Calculated properties

La2SnO2 (I4/mmm); DFT-HSE06 (remark: without LO-TO splitting); top optical phonon 459 cm-1
Mo₃S₄Se₂ (No. 8), at 2 GPa; HSE06+D3; volume 17.6 Å³/atom
Sc₂S₂Se (No. 71); DFT-r2SCAN; calculated band gap 1.58 eV
ordered HgS₀.₂₅Te₀.₇₅ (No. 215), +1.5% biaxial strain in the (001) plane, other dimensions held; DFT-r2SCAN; mean distance to the nearest neighbour 2.734 Å; shortest distance from S to its first shell of neighbours 2.658 Å; longest distance from S to its first shell of neighbours 2.658 Å
AgSb₂BiSe₆, ultrathin sheet; DFT-PBEsol (remark: doubtful); electron affinity 4.80 eV
NiGeTe₂ (No. 129); rev-vdW-DF2; density of states within about 0.2 eV of the Fermi level 0.650 states/eV per atom
Hg₂ZnSb₂ (No. 156), +1% biaxial strain in the (0001) plane, other dimensions held; LAK; calculated band gap 0.00 eV
CdTlN3O6 (R3); DFT-r2SCAN; calculated band gap 2.42 eV
CdV₂S₆ (No. 12); optB88-vdW (remark: doubtful: it includes the strain energy of another functional's geometry); energy of formation -0.93 eV/atom
Bi₂LaAlO₆ (No. 146); DD-RSH-CAM; onset of strong absorption (10 per μm) 4.785 eV; reflectance at 589 nm 14.87 %; refractive index at 589 nm 2.255; extinction coefficient at 589 nm 0.000; refractive index at 193 nm 2.885; extinction coefficient at 193 nm 1.172
ZrCo₅ (No. 65); DFT-r2SCAN (remark: doubtful); volume 12.4 Å³/atom
AgCuCdSiTe₄ (No. 82); DFT-HSE06; volume 29.9 Å³/atom
Ge9C7 (P3m1); r2SCAN+rVV10; lattice constant a 2.932 Å; lattice constant c 29.36 Å; density 5.602 g/cm³; mean distance to the nearest neighbour 1.965 Å
FeAlGe (I4mm); DFT-r2SCAN; energy relative to the P4/nmm structure 31.97 meV/atom; Poisson's ratio (Hill average) 0.254; longitudinal speed of sound in a polycrystal 6.391 km/s; transverse speed of sound in a polycrystal 3.667 km/s; elastic Debye temperature 516.0 K
Co₂WAl₂ (No. 139); DFT-PBEsol (remark: without LO-TO splitting); top optical phonon 525 cm-1
Cu₃AlTe₄ (No. 121), -1% uniaxial strain along [001]; PET-OMAD-S (machine-learned potential); volume 25.7 Å³/atom
LiVIrAl (No. 216); DFT-r2SCAN; volume 13.2 Å³/atom
ordered MgS₀.₁₂₅Se₀.₈₇₅ (No. 156), -3% biaxial strain in the (0001) plane; GW (G₀W₀@PBEsol); calculated smallest direct gap 4.014 eV
NaCuCdS₂ (No. 156), at 3 GPa; DFT-r2SCAN (remark: doubtful); hole mass (harmonic mean over directions) 0.366 m_e
MnWB (No. 127), on the lattice of MoWB; DFT-r2SCAN; density of states within about 0.4 eV of the Fermi level 0.479 states/eV per atom; spin polarisation near the Fermi level 2.05 %; largest spin moment on one atom 3.551 μB
Pb₂Sc₂S₃Po₂ (No. 164); rev-vdW-DF2; calculated band gap 0.00 eV
Be2Zn3S5 (R3m), +2.4% uniaxial strain along [0001]; mBJ; calculated band gap 3.87 eV
Fe₂ZnSn₄ (No. 166); HISS (remark: not the ground state); density of states within about 0.2 eV of the Fermi level 0.350 states/eV per atom; spin polarisation near the Fermi level -11.40 %; largest spin moment on one atom 2.759 μB
Ta4Ru2NiPdSn4 (I-4); DFT-HSE06; mean electron mass 0.56 m_e
Gd3SbO3 (C2/m), at 20 GPa; DFT-HSE06 (remark: not the ground state); net moment 3.00 μB/atom
Fe7Al2 (P-3m1), at 10 GPa; WC; net moment 1.36 μB/atom
CdGaSbS (No. 160); DFT-PBEsol; energy of formation -0.36 eV/atom
WRu₈ (No. 139); DFT-r2SCAN; elastic constant C33 484.7 GPa; elastic constant C44 235.4 GPa; Poisson's ratio (Hill average) 0.275; longitudinal speed of sound in a polycrystal 6.529 km/s; transverse speed of sound in a polycrystal 3.637 km/s; elastic Debye temperature 502.5 K
Ba₂Bi₂O₇ (No. 12), -1.2% biaxial strain in the (010) plane; DFT-r2SCAN; longest distance from Ba to its first shell of neighbours 2.754 Å; strain normal to the (010) plane 1.520 %
LiHfRhSn (No. 216); DFT-r2SCAN; bulk modulus 140 GPa
Nb₂Si₃C₅ (No. 119), -1.2% biaxial strain in the (001) plane; TM; density of states within about 0.2 eV of the Fermi level 0.261 states/eV per atom
Ge₂W (No. 139); DFT-PBEsol; volume 14.9 Å³/atom